DFT results

HSE06 gives the Ta6Nb(1 0 0) surface (C2/m, monoclinic) (10.3 Å thick film) (remark: doubtful: it includes the strain energy of another functional's geometry) a surface energy γ of 2.72 J m⁻².
WC predicts that the Mg2Zn3Se4Te(11-20) surface (R3m, rhombohedral) (4.1 Å thick film) (remark: doubtful: it includes the strain energy of another functional's geometry) has a surface energy γ of 0.36 J m⁻².